Computed values

bixbyite indium oxide, bromine-for-oxygen substitution, net charge +3 e by r²SCAN (remark: such values missed their lab check, which had only other elements) => initial-state shift in In 3d core-electron binding energy (ΔCEBE) from its perfect-crystal value, for a single atom 2.6 Å from the defect center 1.83 eV, initial-state shift in In 3d core-electron binding energy (ΔCEBE) from its perfect-crystal value, for a single atom 2.8 Å from the defect center 1.34 eV, initial-state shift in In 3d core-electron binding energy (ΔCEBE) from its perfect-crystal value, for a single atom 2.9 Å from the defect center 1.42 eV, indium 3d initial-state core-level shift (CLS) in binding energy with respect to the pristine crystal, for the one atom with the lower value among 2 inequivalent types 3.3 Å from the center of the defect 1.16 eV, initial-state In 3d core-level binding energy shift relative to the pristine crystal for an atom 3.3 Å from the defect center (higher value of 2 inequivalent site types at that distance) 1.36 eV, initial-state shift in In 3d core-electron binding energy (ΔCEBE) from its perfect-crystal value, for a single atom 3.4 Å from the defect center 1.06 eV
gaseous FeCl, name: iron monochloride by PBE0-D3(BJ)//ωB97X-D3(BJ) (remark: not checked against measurements; a ground state's spin is unsure) => VIE 8.11 eV, adiabatic ionization potential 7.97 eV, vertical electron affinity 1.49 eV, adiabatic electron affinity (EA_a) 1.52 eV
amorphous InGaZnO4, In atom (bonded to 6 O; to 5 O without the defect; 3.95 Å from the defect) at an O vacancy holding two H (charge 0; as two H on metals; the missing O was bonded to 1 Ga and 2 Zn; nearest metals Zn at 1.5 Å, Zn at 2.7 Å, Zn at 2.8 Å, Zn at 3.5 Å and Ga at 3.5 Å) by HSE06 on r²SCAN geometries (remark: such values missed their lab check, which had only other elements; a learned potential made the glass; the structure isn't a minimum in HSE06; includes a lasting rearrangement of the glass) => ¹¹⁵In quadrupolar coupling constant C_Q -160 MHz
H-terminated Si(001)-(2×1) except at the reaction site, reaction AsH2* + H* → AsH* + H2(g) (elimination from an adsorbed fragment; the group's H leaves with the other site's H, and its As atom bonds to that site) at the two atoms of one dimer (Si-AsH2 and Si-H), periodic surface cell, 2.36 nm² by RPBE//r²SCAN+rVV10 (remark: not checked against measurements; a structure isn't fully relaxed) => E_act 2.28 eV, energy barrier of the reverse surface reaction, from adsorbed products 1.44 eV
bare RuAl (110) substrate, surface Al atom (bonded to 6 Ru and 2 Al, and to O of the adsorbate; 0.1 Å above the adsorbate-free surface's top heavy atom) beside intact adsorbed Ti(OMe)4, at a coverage of 1.00/nm² by RPBE ΔSCF on r²SCAN+rVV10 geometries (remark: its lab check passed, but had no case like this) => EB(Al 2p3/2) − EB(substrate Al 2p3/2) 0.62 eV
W (110), bare, dimethylbis(methylcyclopentadienyl)hafnium adsorbed on a full inhibitor layer of aniline (bound by aniline → C6H6N* + ½ H2; 2.0 per nm²), simulation cell cross-section 1.48 nm² by transition-state theory on optB88-vdW//r²SCAN+rVV10 (remark: not checked against measurements; with estimated vibrations) => activation energy for molecular desorption from the Arrhenius equation at 250 °C 1.05 eV, log10 of the molecular desorption rate constant in s⁻¹ at 150 °C 5.8, log10 of the molecular desorption rate constant in s⁻¹ at 250 °C 8.2, log10 of the molecular desorption rate constant in s⁻¹ at 350 °C 9.8
t-ZrO2 (100) slab in vacuum (P42/nmc, 8 cation layers), orientation given for a 3.6 × 3.6 × 5.2 Å bulk cell, excess oxygen bound as peroxide, 1 O per 37 Å² cell on each surface by r²SCAN+rVV10 (remark: the same calculation in HSE06 missed its lab check; it may have no barrier to the lower form; only metastable; the k-mesh can miss a band edge) => ionization energy (IE) from the bulk VBM to the mean vacuum level of the two faces 6.95 eV
polar orthorhombic HfO2 (space group Pca2₁), (001) film, ε_biax = +2%, homogeneous ferroelectric switching with a tetragonal intermediate structure by HSE06 on r²SCAN+rVV10 geometries (remark: not checked against measurements; the tetragonal structure is no minimum here, so the path may pass by others) => polarization switching barrier 83.1 meV per formula unit
hexagonal La2O3 [P-3m1], F migration by the vacancy mechanism, path: the lowest for long-range travel within one plane, on O's site, paired with a vacancy of O, charge +3 by GGA-PBEsol (remark: the pair may not be bound; a rival form or path lies close; not checked against measurements) => pressure derivative of the migration barrier, dE_m/dP 4.4 Å^3, dE_m/dε for in-plane biaxial strain, (001) plane (ε > 0 in tension) -52 meV/%, minimum strain derivative of the migration barrier over orientations, uniaxial stress along [100] (tensile strain positive) -24 meV/%, highest change in migration barrier per unit tensile strain over all orientations, uniaxial stress along [100] -1 meV/%
Si2N2O [Cmc21], Zn on Si's site, charge -1, spin 1/2, about C1 symmetry, nucleus: N with 3 Si at 1.72 to 1.73 Å, 2.72 Å from the atom with the most spin by HSE => isotropic part of the nitrogen-14 hyperfine tensor 2.48 MHz, ¹⁴N dipolar HFCC A_dip (A∥ = A_iso + 2A_dip) 2.77 MHz, ¹⁴N NQCC -1.89 MHz, η_EFG 0.14, spin density integrated over the atom's Voronoi cell 0.047 electrons, PAW-sphere s spin population of the atom 0.002 electrons
the gas-phase dissociative ionization e⁻ + Fe(CO)3(SMe2) → Fe(CO)3⁺ + Me2S + 2 e⁻ by r²SCAN-D4//ωB97X-D3(BJ) (remark: not checked against measurements; a ground state's spin is unsure) => 0 K thermochemical limit for the reaction 9.24 eV
macedonite (lead titanate), copper-for-lead substitution by HSE (remark: this method missed its lab check) => highest stable defect charge state 1 e, lower limit of the stable charge states -1 e
amorphous mixed oxide of indium, gallium and zinc in the atomic proportions 5:1:6, O atom (neighbours Zn at 1.91 Å (which has 4 O), In at 2.15 Å (5 O), In at 2.35 Å (6 O), In at 2.43 Å (6 O); 2.79 Å from the defect) at an O vacancy (charge +2; the missing O was bonded to 2 In and 2 Zn; nearest metals Zn at 1.9 Å, In at 2.2 Å, In at 2.3 Å, Zn at 2.6 Å and Ga at 3.2 Å), 1 eV smearing, energy calibration from the experimental ZnO peak position by r²SCAN with a full core hole (remark: such values missed their lab check; a learned potential made the glass) => oxygen K-edge XAS onset (0.25 Mb cross-section threshold) 531.15 eV, intensity-weighted mean energy of the O K-edge absorption (528–548 eV) 538.17 eV, O K-edge XAS peak position (1st of 4 peaks) 533.4 eV, energy of the 2nd of 4 peaks in the O K-edge XANES 537.0 eV, E_peak (O K-edge absorption, peak 3 of 4) 542.8 eV, energy of the 4th of 4 peaks in the oxygen K-edge X-ray absorption spectrum 546.4 eV
clean InP(001)-2×4 with mixed dimers, neutral Zn atom on In's site, 2.77 nm² cell by RPBE//r²SCAN+rVV10 (remark: r2SCAN+rVV10 missed its lab check) => segregation energy from the sixth atomic layer to the top atomic layer, negative if favourable -0.08 eV, segregation energy from the sixth atomic layer to the second atomic layer (a fourfold site next to two cations) (negative if favourable) -0.13 eV, segregation energy from the sixth atomic layer to the second atomic layer (a threefold site next to one cation) (negative if favourable) -0.37 eV, E_seg(6→4), negative = favourable -0.07 eV
Nb(110) at a terrace loading of 0.8 Br/nm², etch step *NbBr + *Br → NbBr2(g) (the Nb is an adatom, and takes Br from the terrace), 1.23 nm^2 surface supercell by rev-vdW-DF2//r²SCAN+rVV10 (remark: not checked against measurements; its electronic state is in doubt) => ΔEr for forming the adsorbed products, before they desorb 0.01 eV
4H-SiC [P63mc], interstitial O, 4H polytype, charge 0, on the C site with 4 Si at 1.88 to 1.90 Å, atom: C with 1 O at 1.41 Å and 3 Si at 1.84 to 1.87 Å, 1.4 Å from the defect by r²SCAN => ground-state Bader charge of C -1.50 e, Δq_Bader(C) relative to the pristine bulk 1.23 e
LiNbO3 (lithium niobate) [No. 161], LiNbO3 prototype, isotropic in-plane tensile strain in (0001), out-of-plane dimension relaxed by RPBE (remark: past the first instability in r2SCAN) => in-plane Cauchy stress (σ1 + σ2)/2 under 6% biaxial strain 7.02 GPa, in-plane Cauchy stress (σ1 + σ2)/2 under 8% biaxial strain 7.14 GPa, in-plane Cauchy stress (σ1 + σ2)/2 under 9% biaxial strain 6.98 GPa, in-plane Cauchy stress (σ1 + σ2)/2 under 10% biaxial strain 7.04 GPa, in-plane Cauchy stress (σ1 + σ2)/2 under 12% biaxial strain 10.3 GPa
BuNH2 adsorbed on bare θ-TaN(0001), ending in Ta, non-dissociative adsorption, θ = 1.12 nm⁻² by vdW-DF2 (remark: the surface is metastable, as it has a lower form) => minimum N-Ta distance between adsorbate N and surface Ta 2.38 angstrom
α-quartz SiO2(0001) slab with a geminal hydroxyl coverage of 9.7 OH/nm², ordered monolayer of the aminosilane C16H34F3NSi (O-H* + R-SiMe2(NMe2) → O-SiMe2R* + HNMe2, R = 12,12,12-trifluorododecyl), 3.25 molecules/nm², 2 per cell by BEEF-vdW on rev-vdW-DF2 geometries (remark: not checked against measurements) => SAM formation energy per molecule vs the unfunctionalized surface and gas-phase precursor (negative if exothermic) -0.65 eV
gas-phase O-loss channel [RuOF2]⁺ → [RuF2]⁺ + O by ωB97M-V//ωB97X-D3(BJ) (remark: not checked against measurements; unsure, as CCSD(T) disagrees; a ground state's spin is unsure) => energy change on dissociation at 0 K 3.41 eV
TaAs (tantalum arsenide) [No. 109], unsupported 0.69-nm-thick nanosheet with (100) faces, made, 4 monolayers, 300 K, transport along [001] by PBEsol + non-self-consistent spin-orbit coupling on rescaled r²SCAN geometries (remark: not checked against measurements; very sensitive to the Fermi level) => ballistic electrical conductance per unit width with a rigid -0.2 eV shift of the Fermi level 1.77 G₀/nm, ballistic electrical conductance per unit width with a rigid -0.1 eV shift of the Fermi level 1.20 G₀/nm, ballistic electrical conductance per unit width with a rigid +0.1 eV shift of the Fermi level 1.60 G₀/nm, ballistic electrical conductance per unit width with a rigid +0.2 eV shift of the Fermi level 2.34 G₀/nm
amorphous Ga-Zn oxide (Ga:Zn = 1:5), O vacancy (charge +1; the missing O was bonded to 1 Ga and 2 Zn; nearest metals Ga at 1.7 Å, Zn at 1.9 Å, Zn at 2.3 Å, Zn at 3.3 Å and Zn at 3.6 Å) by HSE06 on r²SCAN geometries (remark: not checked against measurements; a learned potential made the glass; the structure isn't a minimum in HSE06; this form is never the stable one in HSE06) => rms width of the whole ESR spectrum from In, Ga and H hyperfine coupling 72.1 mT, standard deviation of the full EPR spectrum due to In, Ga and H hyperfine splittings excluding the largest-contributing nucleus 0.6 mT, spin-density participation ratio normalised to a cell of about 150 atoms 0.039
CF3 adsorbed on the Rh(111) surface by r²SCAN+rVV10//rev-vdW-DF2 (remark: the same calculation in rev-vdW-DF2 missed its lab check; the slab's lower magnetic state isn't used) => energy of formation from HF(g), CH4(g) and H2(g) 2.00 eV
fcc iridium by r²SCAN + Boltzmann transport with electron-phonon scattering (remark: this method missed its lab check on Hall coefficients for a constant mean free path) => ordinary Hall coefficient for ωcτ ≪ 1 at 295 K (RH < 0 for electrons) 0.447 ×10⁻¹⁰ m³/C, Hall mobility limited by electron-phonon scattering at T = 295 K 9.6 cm2/V·s
the gas-phase reaction Ba(OtBu)2 → Ba(OH)(OtBu) + Me2C=CH2 by CCSD(T)//PBE0-D3(BJ) (remark: not checked against measurements) => one-step activation enthalpy at 298 K 256.2 kJ mol⁻¹
the reaction Mo(CH3)F4* + H* → MoF4* + CH4* on Mo(110) by harmonic transition-state theory on r²SCAN+rVV10//rev-vdW-DF2 (remark: the same calculation in rev-vdW-DF2 missed its lab check on barriers; only an estimate, as no saddle converged) => log10 of the forward rate constant in s⁻¹ at 200 °C, per site at unit coverages 0.5, log10 of the forward rate constant in s⁻¹ at 300 °C, per site at unit coverages 2.8, log10 of the forward rate constant in s⁻¹ at 400 °C, per site at unit coverages 4.4, log10 kb (s⁻¹ per site, unit coverages) at 300 °C 0.2
elementary step H* + Ti(CH3CH(CH2)CH3)Br3* → CH3CH(CH3)CH3* + TiBr3* on Al3Ti(110) (Al termination) by harmonic transition-state theory on optB88-vdW//rev-vdW-DF2 (remark: the same calculation in rev-vdW-DF2 missed its lab check on barriers; the program warned about an electronic state) => log10 kb (s⁻¹ per site, unit coverages) at 300 °C 1.4
amorphous mixed oxide of indium, gallium and zinc in the atomic proportions 1:1:4, In atom (bonded to 5 O; to 6 O without the defect; 2.59 Å from the defect) at interstitial H (charge +1; as a hydroxyl; nearest metals Ga at 2.4 Å, Zn at 2.6 Å, In at 2.6 Å, Ga at 3.1 Å and Ga at 3.5 Å) by HSE06 on r²SCAN geometries (remark: such values missed their lab check, which had only other elements; a learned potential made the glass) => ¹¹⁵In quadrupolar coupling constant C_Q -249 MHz
Ag (silver) [No. 225], unsupported 1.42-nm-thick nanosheet with (111) faces, made, 6 monolayers, 300 K, transport along [1-21] by PBEsol + non-self-consistent spin-orbit coupling on rescaled r²SCAN geometries (remark: not checked against measurements) => ballistic electrical conductance per unit transverse length 15.6 G₀/nm, area-normalized ballistic conductance 0.862 ×10¹⁵ S/m², ballistic G/A as a fraction of the bulk value 0.973, σ/σ_bulk in the constant relaxation time approximation with τ = τ_bulk 0.949
bare Cu(111), reaction C6H13S* + H2O → HexSH + OH* at a full inhibitor layer of hexanethiol (bound by HexSH → C6H13S* + ½ H2; 6.1 per nm²), 1.48 nm² cell by RPBE//r²SCAN+rVV10 (remark: r2SCAN+rVV10 missed its lab check on layers' densities and losses; a higher saddle may lie on the way) => energy of the transition state with respect to the separated reactants 2.01 eV, highest energy barrier from a minimum lying on the path itself 0.74 eV
adsorbed SiCl4 on bare Al(111), coverage 0.91 per nm², reacted: split into SiCl3 (on Al) and Cl (on Al), 1 Si-Cl bond opened by r²SCAN+rVV10 (remark: this method missed its lab check; other products may be lower) => adsorption energy of the reacted state relative to the gas-phase molecule (negative if exothermic) -1.00 eV
Ti(C2H5)F3 adsorbed on Al-terminated γ-TiAl(110) by rev-vdW-DF2 => net QTAIM charge on the adsorbate -1.89 e, change in work function due to adsorption of one adsorbate per 1.37 nm² -0.16 eV, highest harmonic wavenumber of the adsorbate 3043 cm⁻¹